Simulation summary

## Cs2PbW3O12 (space group P213)
r2SCAN results
net spin moment: 0.00 μ_B/atom

## NbCrInO7 (space group Pca21)
r2SCAN+rVV10 results
net spin moment: 0.00 μ_B/atom

## Zr9C6As4 (space group C2/m)
r2SCAN results
net spin moment: 0.00 μ_B/atom

## Ra2Bi2O7 (space group Imma)
r2SCAN+rVV10 results
net spin moment: 0.00 μ_B/atom